Simulation summary

La6CrGe2S14(010) slab (space group P1), S-terminated, with S and La beneath, from the bulk band edges by DFT (r2SCAN) => electron affinity 3.8 eV
corundum Al2O3 (space group R-3c), Fe_i migration, 3+ charge state, unpaired electrons: 1 by DFT (r2SCAN) (remark: 1 of the search's elastic bands or relaxations gave no result, which could hide a lower path; If the spin changes on the way, to 3 unpaired electrons, the barrier in r2SCAN in the smaller cell could be as low as 3.35 eV; If the spin changes on the way, to 5 unpaired electrons, the barrier in r2SCAN could be as low as 2.87 eV; In HSE06 the form with 5 unpaired electrons is 0.38 eV lower, and its own barrier is 2.80 eV) => migration barrier (along [0 0 1]) 3.75 eV, upper bound on the migration barrier (in all three dimensions) 3.83 eV